{"compound": "HfC(100) [Fm-3m]/Pb2ZrTiO6(100) [I4mm] [perovskite (110)] contact", "method": "r²SCAN+rVV10 with HSE06 band edges", "remark": "this method failed a lab check: a barrier's change between two metals on one substrate", "n-type Schottky barrier height [eV]": 0.52, "p-type Schottky barrier height [eV]": 2.59}
{"compound": "Al(110) contact to single-layer PbI2", "method": "r²SCAN+rVV10 with HSE06 band edges", "remark": "this method failed a lab check: a barrier's change between two contacts, against spectra", "n-type Schottky barrier height [eV]": -0.264}
{"compound": "CdZnTe2(001) covered by ZrPt3", "method": "r²SCAN with HSE06 band edges", "remark": "this method failed its lab check", "n-type Schottky barrier height [eV]": 0.91, "p-type Schottky barrier height [eV]": 0.57}
{"compound": "Ag(111) bonded to AlPO4(10−12) (berlinite type)", "method": "r²SCAN+rVV10 with HSE06 band edges", "n-type Schottky barrier height [eV]": 2.86}
{"compound": "Mo(110) [Im-3m]/ZnAs(010) [Pbca] contact", "method": "r²SCAN+rVV10 with HSE06 band edges", "remark": "this method failed a lab check: a barrier's change between two metals on one substrate", "n-type Schottky barrier height [eV]": 0.55, "p-type Schottky barrier height [eV]": 0.36}
{"compound": "a-Nb2Sr2O7–Si interface", "method": "r²SCAN with hybrid band edges", "remark": "a learned potential made the glass; this method failed its lab check", "conduction band offset (CBO, Nb2Sr2O7 minus Si) [eV]": 1.135}
{"compound": "monolayer BiOBr on RuAl(110)", "method": "r²SCAN+rVV10 with HSE06 band edges", "remark": "this method failed a lab check: a barrier's change between two contacts, against spectra", "n-type Schottky barrier height [eV]": -0.515}
{"compound": "TaSe2 contact to single-layer BiOI", "method": "r²SCAN+rVV10 with HSE06 band edges", "remark": "this method failed a lab check: a barrier's change between two contacts, against spectra", "n-type Schottky barrier height [eV]": 0.638}